Calculated properties

LAK run on La4Ag3Au (P4/mmm), at 1 GPa finished: average DOS within approximately ±0.2 eV of the Fermi level = 0.960 states/eV per atom
AM05 run on Ag1 Hg1 Pd2 (No. 225) finished: average DOS within approximately ±0.2 eV of the Fermi level = 0.259 states/eV per atom, Fermi-surface average of vF = 8.118 10⁵ m/s
LDA run on Cr5 Mo3 (No. 123) finished: average DOS within approximately ±0.2 eV of the Fermi level = 0.692 states/eV per atom
PBEsol+U run on Ba1 O3 Ta1 (No. 221) finished: average DOS within approximately ±0.2 eV of the Fermi level = 0.229 states/eV per atom, G_VRH = 99.96 GPa, Young's modulus E in the Hill approximation = 256.4 GPa, elastic stiffness constant C11 = 388.6 GPa, elastic stiffness constant C12 = 100.2 GPa, elastic stiffness constant C44 = 77.94 GPa
rMS-RPBEl run on Pt2Au3 (R-3m), at 2 GPa finished: average DOS within approximately ±0.2 eV of the Fermi level = 0.445 states/eV per atom
rSCAN run on Ag1 Pd2 Zn1 (No. 225) finished: average DOS within approximately ±0.2 eV of the Fermi level = 0.190 states/eV per atom, Fermi-surface average of vF = 9.497 10⁵ m/s
MS-B86bl run on Ge1 Nb1 Ta1 (No. 189) finished: average DOS within approximately ±0.2 eV of the Fermi level = 0.905 states/eV per atom
HISS run on Pt6 Ti1 Y1 (No. 123) finished: average DOS within approximately ±0.2 eV of the Fermi level = 0.309 states/eV per atom